DFT results

Within LAK on r2SCAN geometries, V-doped SiGe (F-43m, 3.7×10²⁰ cm⁻³, 1.56% of Si sites substituted) (periodically doped ordered alloy, neutral impurities, r2SCAN cell parameters from before doping, excluding SOC) (remark: not checked against measurements) is found to have a mean energy of the majority-spin V d level in the valence band relative to the VBM of -0.48 eV, a bottom of the majority-spin V d level in the valence band (above the valence band edge) of -1.14 eV, a top of the majority-spin V d level in the valence band above the valence band edge of -0.25 eV, a filling of the valence-band majority-spin V d level of 100 % and a share on V of the majority-spin V d level in the valence band of 55 %.